amorphous SiO2 with 4.1 OH per nm², 3-hexyne adsorbed, 1.45 nm² cell by ωB97M-V//r²SCAN+rVV10 (remark: not checked against measurements; one patch of a glass that a learned potential made; the slab has a lower form) => molecular adsorption energy (negative if bound) -0.86 eV